Computed values

At the LC-ωPBE-D3(BJ)/SMD//B3LYP-D4 with no outer waters level, the aqueous conversion of [Cu(NO3)2(H2O)2]⁻ (tetrahedral, singlet, ligand bound by 2 O) to [Cu(NO3)2]⁻ (linear, singlet, ligand bound by 2 O) (balanced by liquid water; ligand, in any protonation state: nitrate) (remark: not checked against measurements) shows a ΔG° at 25 °C of -20.4 kJ/mol.

At the r2SCAN with HSE06 band edges level, the point defect Ti_Ga in zincblende GaP (each chemical potential set to the energy per atom of the pure element) (remark: not checked against measurements) shows a midgap formation energy of 0.42 eV and a thermodynamically stable charge state at E_F = E_VBM + E_g/2 of 0.00 e.

At the a collision-limit estimate on ωB97M-V//PBE0-D3(BJ) level, the gas-phase reaction Ge(NH2)2(NMe2)2 → Ge(NH2)(NMe2)2 + NH2 (remark: not checked against measurements) shows an upper-limit estimate of log10(k_∞ / s⁻¹) at T = 200 °C of -20.7, an upper-limit estimate of log10(k_∞ / s⁻¹) at T = 300 °C of -13.8 and an upper-limit estimate of log10(k_∞ / s⁻¹) at T = 400 °C of -8.9.

According to B3LYP-D4/C-PCM with no outer waters, aqueous [SbCl3(OH)2]²⁻ (distorted square pyramidal, singlet) has a minimum antimony-to-chlorine bond distance of 2.660 angstrom, a longest Sb–Cl bond of 3.132 angstrom, a shortest Sb–OH bond length of 2.028 angstrom and a length of the longest antimony–hydroxide bond of 2.056 angstrom.

At the r2SCAN+rVV10//rev-vdW-DF2 level, the reaction CH3C(CH2)C(CH2)(CH3)O* → dmbd* + O* on Ru(10-11) (dmbd: 2,3-dimethylbutadiene) (remark: the same calculation in rev-vdW-DF2 missed its lab check) shows an activation energy from the adsorbed reactant of 0.43 eV.

At the LAK on r2SCAN geometries level, a Ga atom (bonded to 5 O at 1.83 to 2.02 Å) in a-InGaZnO (In:Ga:Zn = 1:4:1) (quenched, defect-free, sample ID 1) (remark: such values missed their lab check; a learned potential made the glass) shows a ⁷¹Ga quadrupolar coupling constant C_Q of -18.8 MHz.

According to rev-vdW-DF2, the hexagonal MoSi2(10-11) surface (Si-terminated) containing one Cl-on-Mo point defect at a depth of 4.6 Å (structural relaxation displaces chlorine from the site) (remark: a host atom moved far off its site) has a Cl height above the topmost atoms of the clean surface of -3.55 angstrom, an off-site relaxation distance of chlorine of 1.09 angstrom, a shortest Cl–Si distance of 2.31 angstrom, a shortest Cl–Mo distance of 2.49 angstrom, an AIM atomic charge q_Cl of -0.82 e and a maximum host-atom displacement of 1.46 angstrom.

According to r2SCAN-D4//ωB97X-D3(BJ), gas-phase dissociative attachment (e + NSi2H6 → SiH3 + SiH3N⁻) (parent molecule: disilylaminyl radical) (remark: not checked against measurements) has a thermochemical onset at 0 K of 2.31 eV.